{"compound": "orthorhombic IrV₅", "space_group": "No. 65", "system": "(010)-oriented surface, 6.2 Å film", "method": "r2SCAN+SOC", "E_surf [J/m2]": 3.39}
{"compound": "Pd2Cu7Al2Sn", "space_group": "Imm2", "method": "BEEF-vdW", "N(E) within ~0.4 eV of EF [states/eV per atom]": 0.326}
{"compound": "monoclinic BaCuLaS₃", "space_group": "No. 11", "system": "(010)-oriented surface, 4.1 Å film", "method": "DFT (r2SCAN)", "electron affinity χ [eV]": 2.22}
{"compound": "orthorhombic GeO₁₀Si₄", "space_group": "No. 22", "system": "neutral Si vacancy, 30-atom cell", "method": "optB88-vdW", "calculated maximum gap around the Fermi energy [eV]": 3.482, "calculated occupied-unoccupied gap [eV]": 3.482}
{"compound": "Zn3GaO4", "space_group": "I-42m", "system": "Co substituting for Ga, 1 in 4", "method": "DFT (r2SCAN)", "energy of substitution [eV]": 0.30}
{"compound": "cubic Ru₂VZn", "space_group": "No. 225", "system": "(110)-oriented surface, 8.4 Å film", "method": "SOGGA", "work function [eV]": 4.80}
{"compound": "orthorhombic Hf₅NbRu₆", "space_group": "No. 71", "method": "PET-MAD-S 1.6 (machine-learned potential)", "bulk modulus [GPa]": 151}
{"compound": "BaRhZn2", "space_group": "R3m", "system": "(11-20) surface, 6.5 Å film", "method": "hybrid DFT (HSE06)", "remark": "doubtful: it includes the strain energy of another functional's geometry", "E_surf [J/m2]": 0.70}
{"compound": "tetragonal Be₂SeTe", "space_group": "No. 115", "system": "neutral Be self-interstitial, 32-atom cell", "method": "MS1", "calculated maximum gap around the Fermi energy [eV]": 1.493, "calculated occupied-unoccupied gap [eV]": 0.125}
{"compound": "Hf2Pd3In", "space_group": "P-3m1", "system": "Cd substituting for In, 1 in 6", "method": "hybrid DFT (HSE06)", "N(E) within ~0.4 eV of EF [states/eV per atom]": 0.466}
{"compound": "cubic Co₄Mo₄Ti₇V", "space_group": "No. 227", "system": "far pair", "method": "DFT (PBEsol)", "N(E) within ~0.4 eV of EF [states/eV per atom]": 0.839}
{"compound": "monoclinic As₄Hf₂Ni₂Pd₂V", "space_group": "No. 6", "system": "In dopant on a Pd site (10-fold site), 1 in 6", "method": "vdW-DF2", "N(E) within ~0.4 eV of EF [states/eV per atom]": 0.492, "spin polarisation near the Fermi level [%]": 21.85, "net spin magnetic moment per cell [μ_B]": 4.339, "largest on-site spin moment [μ_B]": 1.522}
{"compound": "tetragonal AgTiZn₆", "space_group": "No. 123", "system": "Mg dopant on a Ti site, 1 in 4", "method": "DFT (r2SCAN)", "N(E) within ~0.4 eV of EF [states/eV per atom]": 0.337}
{"compound": "orthorhombic As₄LaY₃", "space_group": "No. 65", "method": "hybrid DFT (HSE06)", "N(E) within ~0.4 eV of EF [states/eV per atom]": 0.059}
{"compound": "hexagonal Rh₃W", "space_group": "No. 194", "system": "Na dopant on a W site, 1 in 6", "method": "hybrid DFT (HSE06)", "N(E) within ~0.4 eV of EF [states/eV per atom]": 0.518}
{"compound": "cubic H₆KRuY", "space_group": "No. 216", "method": "evGW0@r2SCAN", "calculated maximum gap around the Fermi energy [eV]": 3.712, "calculated occupied-unoccupied gap [eV]": 3.712}
{"compound": "tetragonal AuGe₅Y₈", "space_group": "No. 82", "system": "Ga dopant on a Ge site (site 1 of 2), 1 in 10", "method": "r2SCAN+SOC", "N(E) within ~0.4 eV of EF [states/eV per atom]": 0.519}
{"compound": "tetragonal InSe₃Y₄", "space_group": "No. 139", "system": "neutral H interstitial, 32-atom cell", "method": "DFT (r2SCAN)", "maximum host-atom displacement Δr_max [Å]": 0.179}
{"compound": "tetragonal CoNa₂O₄Sr", "space_group": "No. 82", "system": "(100)-oriented surface, 11.4 Å film", "method": "HISS", "E_vac − E_VBM [eV]": 7.14}
{"compound": "In4Se3S", "system": "Cl substituting for Se (site 3 of 3) in a sheet, 1 in 12", "method": "hybrid DFT (HSE06)", "remark": "doubtful: it includes the strain energy of another functional's geometry", "energy of substitution [eV]": 1.00}
{"compound": "rhombohedral SSb₄SeTe₄", "space_group": "No. 160", "system": "neutral Te vacancy (site 3 of 4), 40-atom cell, from the pure elements", "method": "rVV10", "defect formation energy [eV]": 1.63}
{"compound": "Y4PtIn3", "system": "(110) film, about 10 Å thick (on the ordered crystal's own axes), with La for the outermost Y", "method": "DFT (PBEsol)", "mean nearest-neighbour distance [Å]": 3.091, "vertical height h between the lowest and highest atoms [Å]": 8.225, "substituent–host nearest-neighbor distance in the film [Å]": 3.032}
{"compound": "Ta3WO6", "space_group": "R3", "system": "Mo substituting for Ta (site 3 of 3), 1 in 12", "method": "DFT (r2SCAN)", "remark": "doubtful: the cells may differ in a second way, such as a distortion that only some of them made, so their differences needn't come from the stated change", "unit-cell edge length a [Å]": 4.818, "unit-cell edge length c [Å]": 16.81, "volumetric strain based on volume per atom [%]": 0.121}
{"compound": "cubic AlFeMnV", "space_group": "No. 216", "method": "DFT (PBEsol)", "θD from elastic constants [K]": 631.6}
{"compound": "MgLaZnIn2", "space_group": "I-4m2", "method": "DFT (PBEsol)", "softest optical mode frequency at q = 0 (negative if unstable) [cm-1]": 51.07}
{"compound": "3R-niobium diselenide", "space_group": "No. 160", "system": "Ta dopant on a Nb site, 14.3% Ta", "method": "DFT (r2SCAN)", "remark": "doubtful: the cells may differ in a second way, such as a distortion that only some of them made, so their differences needn't come from the stated change", "N(E) within ~0.4 eV of EF [states/eV per atom]": 0.656}
{"compound": "TiV₂", "system": "(10-10) slab, about 13 Å thick, with Ta for the outermost V", "method": "DFT (PBEsol)", "calculated band gap Eg [eV]": 0.00}
{"compound": "monoclinic Cl₂CsFHg", "space_group": "No. 11", "system": "(010)-oriented surface, 6.7 Å film", "method": "DFT (PBEsol)", "remark": "doubtful: the cells may differ in a second way, such as a distortion that only some of them made, so their differences needn't come from the stated change", "E_surf [J/m2]": 0.12}
{"compound": "C40 titanium disilicide", "space_group": "No. 180", "system": "(11-20)-oriented surface, 6.2 Å film", "method": "PET-OMat-S (machine-learned potential)", "E_surf [J/m2]": 1.72}
{"compound": "tetragonal BLiSe₂", "space_group": "No. 122", "method": "rMS-RPBEl", "volume per atom [Å^3/atom]": 18.2}
{"compound": "tetragonal GaScZn₂", "space_group": "No. 123", "system": "Sn dopant on a Ga site, 1 in 8", "method": "DFT (r2SCAN)", "unit-cell edge length a [Å]": 4.023, "unit-cell edge length c [Å]": 4.119, "average distance from the impurity site to the 12 nearest atoms [Å]": 2.928, "volumetric strain based on volume per atom [%]": 1.424}
{"compound": "titanite-type CaGe2O5", "space_group": "C2/c", "method": "DD-r2SCANH", "calculated maximum gap around the Fermi energy [eV]": 6.131, "calculated occupied-unoccupied gap [eV]": 6.131}